First-principles data

Compound	Case	Theory	Remark	d_min(C_ads-W_surf) [Å]
Mo(CO)6 on a (2×1)-O overlayer at threefold hollows on W(110), θ_O = 1/2 ML	molecularly adsorbed at 0.88 per nm²	rev-vdW-DF2	at best metastable, as a reacted form is lower in r2SCAN+rVV10; a bond of the surface opens	2.10